[GGA-PBEsol] Sc2InAlN4 (Pmmm) (remark: doubtful: it includes the strain energy of another functional's geometry): mixing enthalpy with respect to Pmmm Sc3AlN4 and Pmmm In3AlN4 = 19.49 meV/atom